(101) face of alpha-cristobalite SiO₂ carrying 4.9 hydroxyls per square nanometre as single silanols, surface O atom (bonded to Si, and to Sb of the adsorbate; 0.4 Å below the adsorbate-free surface's top heavy atom) beside the adsorbed product of the step O-SbCl2* + Sb(SiMe3)3 → O-SbCl(Sb(SiMe3)2)* + SiMe3Cl (earlier: SbCl3 binds at O-H and loses Cl as HCl), θ = 0.61 nm⁻² by HSE06 ΔSCF on r²SCAN+rVV10 geometries (remark: its lab check passed, but had no case like this; the product may have lower forms; less sure, as electrons probably drifted into a level that the hole pulls down) => O 1s core-level binding energy (CLBE, from the surface's pre-adsorption vacuum level, aligned to one measured peak) 536.65 eV, XPS chemical shift of O 1s from the substrate component -1.30 eV
clean monoclinic HfO₂(1̄11) surface, O atom (bonded to C, and to Hf of the surface) of intact adsorbed EtCOOH, θ = 0.76 nm⁻² by HSE06 ΔSCF on r²SCAN+rVV10 geometries (remark: its lab check passed, but had no case like this; at best metastable, as a reacted form is lower; a bond of the surface opens) => O 1s core-level binding energy (CLBE, from the surface's pre-adsorption vacuum level, aligned to one measured peak) 536.37 eV, XPS chemical shift of O 1s from the substrate component 0.89 eV
hydroxyl-terminated α-Al₂O₃(0001) at a bridging OH coverage of 15.3 nm⁻², O atom (bonded to C and Nb; accepting 2 H bonds from O; one of 5 alike) of intact adsorbed Nb(OEt)5, θ = 0.73 nm⁻² by r²SCAN ΔSCF on r²SCAN+rVV10 geometries (remark: its lab check passed, but had no case like this) => O 1s core-level binding energy (CLBE, from the surface's pre-adsorption vacuum level, aligned to one measured peak) 535.63 eV, XPS chemical shift of O 1s from the substrate component 1.39 eV, initial-state component of the O 1s binding energy shift with respect to the substrate line 1.66 eV, final-state term of ΔEB(O 1s) relative to the substrate peak -0.27 eV
hydroxylated (1̄11) surface of monoclinic ZrO₂ with 4.5 bridging OH groups per nm², surface O atom (bonded to H and Zr, and to P of the adsorbate; 0.5 Å above the adsorbate-free surface's top heavy atom) beside reacted PCl3 (split into ClP (on O) and 2 × Cl (on Zr)), θ = 0.75 nm⁻² by PBEsol ΔSCF on r²SCAN+rVV10 geometries (remark: its lab check passed, but had no case like this; other products may be lower) => O 1s core-level binding energy (CLBE, from the surface's pre-adsorption vacuum level, aligned to one measured peak) 537.71 eV, XPS chemical shift of O 1s from the substrate component 2.88 eV
pristine anatase TiO₂(101), O atom (bonded to C, and to Ti of the surface) of intact adsorbed acetone, θ = 0.86 nm⁻² by HSE06 ΔSCF on r²SCAN+rVV10 geometries => O 1s core-level binding energy (CLBE, from the surface's pre-adsorption vacuum level, aligned to one measured peak) 538.34 eV, XPS chemical shift of O 1s from the substrate component 2.70 eV
hydroxyl-terminated wurtzite ZnO(0001) with bridging OH at a surface density of 5.6 nm⁻², surface O atom (bonded to H and Zn; accepting an H bond from O; 0.6 Å above the adsorbate-free surface's top heavy atom) beside intact adsorbed Si2H6, θ = 0.92 nm⁻² by PBEsol ΔSCF on r²SCAN+rVV10 geometries (remark: its lab check passed, but had no case like this; the slab has an unscreened polarization field; the slab's own field lowers the top's lines by roughly 0.2 eV against the substrate's; at best metastable, as a reacted form is lower; a bond of the surface opens) => O 1s core-level binding energy (CLBE, from the surface's pre-adsorption vacuum level, aligned to one measured peak) 534.37 eV, XPS chemical shift of O 1s from the substrate component 0.85 eV